{"formula": "m-hafnia", "case": "V_O-N_O, charge 0, spin 1/2, on the O site with 4 Hf at a mean 2.20 Å and the O site with 3 Hf at a mean 2.08 Å, about C1 symmetry, nucleus: O with 4 Hf at 2.15 to 2.28 Å, 6.05 Å from the atom with the most spin", "xc": "DFT-HSE06", "¹⁷O principal hyperfine coupling constant (smallest in magnitude) [MHz]": -8.45, "¹⁷O HFC principal value Aii (second largest in magnitude) [MHz]": -8.45, "oxygen-17 hyperfine interaction tensor eigenvalue farthest from zero [MHz]": -11.5, "A_iso^core(¹⁷O) [MHz]": 0.60}
{"formula": "alpha-quartz silicon dioxide", "sg": "P3_221", "case": "Mg_Si-C_O, charge -1, spin 1/2, about C1 symmetry, nucleus: O with 2 Si at 1.61 to 1.63 Å, 2.88 Å from the atom with the most spin", "xc": "DFT-HSE06", "¹⁷O principal hyperfine coupling constant (smallest in magnitude) [MHz]": -1.93, "¹⁷O HFC principal value Aii (second largest in magnitude) [MHz]": -2.16, "oxygen-17 hyperfine interaction tensor eigenvalue farthest from zero [MHz]": -7.99, "A_iso^core(¹⁷O) [MHz]": 1.23}